- As3Ba2La7Se6 (I4/mmm): r²SCAN density 5.89 g/cm3, crystal binding energy relative to isolated atoms 5.22 eV/atom, Fermi-level density of states 0.356 per eV per atom
- Ca3Cu4Zn4 (I-43m): r²SCAN average volume per atom 18.9 Å³ per atom